Computed values

With PET-OMat-S (machine-learned potential), we obtain for monoclinic In3B5N8 in C2 a lowest optical phonon at the zone centre (negative if imaginary) of -50.17 cm⁻¹.
With PBEsol, we obtain for rhombohedral LiAlO2 in R-3m a lowest optical phonon at the zone centre (negative if imaginary) of -234.8 cm⁻¹, a mean electronic relative permittivity of 3.056, a long-wavelength refractive index (mean over directions) of 1.748 and a birefringence (extraordinary less ordinary index) of -0.084. As measured, LiAlO2 (phase not stated) has a refractive index of 1.6223 (at 589 nm, middle principal value).
With MEAM (force field), we obtain for orthorhombic Co7FeNi8 in Fmmm a lowest optical phonon at the zone centre (negative if imaginary) of 137.4 cm⁻¹.
Calculations on wurtzite MgO in P6_3mc (under +3.38% shear between [1-100] and [11-20]) with rigid-ion Morse (force field) yield a lowest optical phonon at the zone centre (negative if imaginary) of 154.6 cm⁻¹.
Calculations on cubic CuWO3 in Pm-3m with MACE-MPA-0 (machine-learned potential) yield a lowest optical phonon at the zone centre (negative if imaginary) of 21.26 cm⁻¹.
With SevenNet-l3i5 (machine-learned potential), we obtain for CoNi2Pd in P2/m a lowest optical phonon at the zone centre (negative if imaginary) of 66.08 cm⁻¹.
With PBEsol, we obtain for a sheet of RuNiCl6 (under an in-plane biaxial strain of -0.5%) a lowest optical phonon at the zone centre (negative if imaginary) of 117.2 cm⁻¹.
Calculations on orthorhombic In3AsSb2 in Imm2 (+1.5% axial strain along [100] at fixed cross-section) with PBEsol yield a lowest optical phonon at the zone centre (negative if imaginary) of 33.70 cm⁻¹.
Calculations on nickeline (NiAs) (ε_biax = -1% in the (10-10) plane) with PBEsol yield a lowest optical phonon at the zone centre (negative if imaginary) of 109.8 cm⁻¹.
With PBEsol+D3, we obtain for rhombohedral SrMgSe2 in R-3m (ε_biax = -1.5% in the (0001) plane) a lowest optical phonon at the zone centre (negative if imaginary) of 124.3 cm⁻¹.
Calculations on orthorhombic BaCaSn2O6 in Imm2 with MACE-MPA-0 (machine-learned potential) yield a lowest optical phonon at the zone centre (negative if imaginary) of -87.02 cm⁻¹.
With PET-OMAD-S (machine-learned potential), we obtain for hexagonal In2GaAlS6 in P-6m2 (4 GPa) a lowest optical phonon at the zone centre (negative if imaginary) of -132.3 cm⁻¹.
With SevenNet-0 (machine-learned potential), we obtain for Zn3Ge3P4Cl4 in Imm2 (remark: doubtful: it relaxed to a cell whose proportions differ from the given one's by over 8%) a lowest optical phonon at the zone centre (negative if imaginary) of -28.37 cm⁻¹.
With MACE-MPA-0 (machine-learned potential), we obtain for B2 HfRu in Pm-3m (ε_biax = -3% in the (110) plane) a lowest optical phonon at the zone centre (negative if imaginary) of 141.8 cm⁻¹.
Calculations on CsAgMgSe2 in P-4m2 with PET-OMat-S+D3(BJ) (machine-learned potential) yield a lowest optical phonon at the zone centre (negative if imaginary) of -60.76 cm⁻¹.
Calculations on MgCd3Se2Te2 in P3m1 with SevenNet-0 (machine-learned potential) yield a lowest optical phonon at the zone centre (negative if imaginary) of 24.00 cm⁻¹.
Calculations on a sheet of Ga2TeSe with PET-OMat-S+D3(BJ) (machine-learned potential) yield a lowest optical phonon at the zone centre (negative if imaginary) of 44.85 cm⁻¹.
Calculations on HfSi in Cmmm (on the lattice of TiSi) with PBE yield a lowest optical phonon at the zone centre (negative if imaginary) of 151.7 cm⁻¹.
Calculations on tetragonal Pb2ZrTiO6 in P4/mmm with LDA yield a lowest optical phonon at the zone centre (negative if imaginary) of -196.4 cm⁻¹.
Calculations on trigonal Co2NBr in P3m1 with PET-OMat-S (machine-learned potential) yield a lowest optical phonon at the zone centre (negative if imaginary) of 96.67 cm⁻¹.
Calculations on cubic perovskite CsCdF3 with PBEsol yield a lowest optical phonon at the zone centre (negative if imaginary) of 77.32 cm⁻¹, a mean electronic relative permittivity of 2.713, a long-wavelength refractive index (mean over directions) of 1.647 and a birefringence (extraordinary less ordinary index) of 0.000.
Calculations on rhombohedral HfTi4V2N7 in R3m with PET-OMat-S (machine-learned potential) yield a lowest optical phonon at the zone centre (negative if imaginary) of 79.23 cm⁻¹.
Calculations on hexagonal TaSnS2 in P6_3/mmc with r2SCAN yield a lowest optical phonon at the zone centre (negative if imaginary) of 18.31 cm⁻¹.
With LDA, we obtain for c-HfO2 a lowest optical phonon at the zone centre (negative if imaginary) of 261.6 cm⁻¹.
Calculations on orthorhombic Ru2PS in Pmm2 with SevenNet-0 (machine-learned potential) (remark: doubtful: it relaxed to a cell whose proportions differ from the given one's by over 8%) yield a lowest optical phonon at the zone centre (negative if imaginary) of 21.74 cm⁻¹.
Calculations on tetragonal WMoO6 in P4mm (ε_biax = -1.5% in the (001) plane) with PET-MAD-S 1.6 (machine-learned potential) yield a lowest optical phonon at the zone centre (negative if imaginary) of -123.0 cm⁻¹.
Calculations on Mg6S3SeTe2 in P3m1 with PET-OMAD-S (machine-learned potential) yield a lowest optical phonon at the zone centre (negative if imaginary) of 22.05 cm⁻¹.
With MACE-MPA-0 (machine-learned potential), we obtain for orthorhombic TiSi in Cmmm (ε_biax = +1% in the (010) plane) a lowest optical phonon at the zone centre (negative if imaginary) of 159.8 cm⁻¹.
Calculations on SnSi11 in Cm with MACE-MPA-0 (machine-learned potential) yield a lowest optical phonon at the zone centre (negative if imaginary) of 47.84 cm⁻¹.
Calculations on dhcp Al in P6_3/mmc with PBE yield a lowest optical phonon at the zone centre (negative if imaginary) of 80.65 cm⁻¹.
With SevenNet-l3i5+D3(BJ) (machine-learned potential), we obtain for tetragonal Ca2GaTaO6 in I4/m a lowest optical phonon at the zone centre (negative if imaginary) of -132.9 cm⁻¹.
With PET-OMAD-S (machine-learned potential), we obtain for tetragonal Ti2PdZn in P4/mmm (under biaxial strain of -3% in the (001) plane, other dimensions fixed) (remark: doubtful: it relaxed to a cell whose proportions differ from the given one's by over 8%) a lowest optical phonon at the zone centre (negative if imaginary) of 146.2 cm⁻¹.